Calculated properties

An N atom (in C9H17N2Zr; bonded to 2 C and Zr, and to Hf of the surface; one of 2 alike) of the adsorbed product of the step ZrCp(NMe2)3 → Zr(C5H5)(NMe2)2* + NMe2* on clean monoclinic HfO2(-111) surface (adsorption density 0.76 nm⁻²) was studied in r2SCAN ΔSCF on r2SCAN+rVV10 geometries (remark: not checked against measurements; the product may have lower forms), where its core-level N 1s binding-energy shift (relative to N bonded to 2 C and Zr in gaseous ZrCp(NMe2)3, a mean over 3 such atoms) equals 0.67 eV, its initial-state part of the N 1s shift (relative to N bonded to 2 C and Zr in gaseous ZrCp(NMe2)3, a mean over 3 such atoms) equals 1.78 eV and its final-state (screening) part of the N 1s shift (relative to N bonded to 2 C and Zr in gaseous ZrCp(NMe2)3, a mean over 3 such atoms) equals -1.11 eV.
Within r2SCAN ΔSCF on r2SCAN+rVV10 geometries, an N atom (in H7NSi3; bonded to 3 Si) of reacted trisilylamine (split into H7NSi3 (on N) and 2 × H (on Ga)) on bare GaN(10-10) (coverage 1.01 per nm²) (remark: not checked against measurements; other products may be lower) is found to have a core-level N 1s binding-energy shift (relative to N bonded to 3 Si in gaseous SiH3(NSi2H6)) of -0.69 eV, an initial-state part of the N 1s shift (relative to N bonded to 3 Si in gaseous SiH3(NSi2H6)) of 0.82 eV and a final-state (screening) part of the N 1s shift (relative to N bonded to 3 Si in gaseous SiH3(NSi2H6)) of -1.51 eV.
Within r2SCAN ΔSCF on r2SCAN+rVV10 geometries, an N atom (in C10H31N5Ta; bonded to 2 C and Ta; one of 4 alike) of reacted Ta(NMe2)5 (turned into C10H31N5Ta (with H from the slab, on O)) on hydroxylated (001) surface of anatase TiO2 with 4.7 terminal OH groups per nm² (adsorption density 0.78 nm⁻²) (remark: not checked against measurements; the real surface's full reconstruction is left out; other products may be lower) is found to have a core-level N 1s binding-energy shift (relative to N bonded to 2 C and Ta in gaseous Ta(NMe2)5, a mean over 5 such atoms) of -0.01 eV, an initial-state part of the N 1s shift (relative to N bonded to 2 C and Ta in gaseous Ta(NMe2)5, a mean over 5 such atoms) of 0.90 eV and a final-state (screening) part of the N 1s shift (relative to N bonded to 2 C and Ta in gaseous Ta(NMe2)5, a mean over 5 such atoms) of -0.91 eV.
Within r2SCAN ΔSCF, the complex formed by a Ge dopant on a Si site and a Ti dopant on a Si site in β-trisilicon tetranitride (charge 0, atom: N with 1 Si at 1.71 Å, 1 Ge at 1.82 Å and 1 Ti at 1.87 Å, 1.8 Å from the defect) (remark: such values missed their lab check) is found to have a core-level N 1s binding-energy shift (relative to the same site in the perfect crystal) of -0.43 eV, a core-level N 1s binding-energy shift (relative to the mean over N's sites in the perfect crystal) of -0.33 eV, an initial-state part of the N 1s shift (relative to the same site in the perfect crystal) of 0.09 eV and a final-state (screening) part of the N 1s shift (relative to the same site in the perfect crystal) of -0.52 eV.
An Au dopant on an Al site in wurtzite aluminium nitride in P63mc, hexagonal (charge -2, atom: N with 3 Al at 1.81 Å and 1 Au at 2.29 Å, 2.3 Å from the defect) was studied in PBEsol ΔSCF on r2SCAN geometries (remark: such values missed their lab check), where its core-level N 1s binding-energy shift (relative to the perfect crystal) equals -1.91 eV.
Within PBEsol ΔSCF on r2SCAN+rVV10 geometries, an N atom (in C2H9N2Si; bonded to 2 C and Si; accepting an H bond from O) of the adsorbed product of the step O-SiH(NMe2)2* + NH3 → O-SiH(NH2)(NMe2)* + HNMe2 (earlier: SiH(NMe2)3 binds at O-H and loses NMe2 as HNMe2) on α-cristobalite SiO2(101) with 4.9 single silanols per nm² (coverage 0.61 per nm²) (remark: not checked against measurements; the product may have lower forms) is found to have a core-level N 1s binding-energy shift (relative to N bonded to 2 C and Si in gaseous SiH(NMe2)3) of 0.62 eV.